gas-phase dissociative electron attachment e⁻ + HfCl3(OPh) → HfCl2(OPh)⁻ + Cl; r2SCAN-D4//ωB97X-D3(BJ) (remark: not checked against measurements); thermochemical threshold E<sub>th</sub>(0 K): 4.28 eV
the gas-phase dissociative ionization e⁻ + MoCl2I → MoClI + Cl⁺ + 2 e⁻; CCSD(T)//ωB97X-D3(BJ) (remark: not checked against measurements); thermochemical threshold E<sub>th</sub>(0 K): 16.79 eV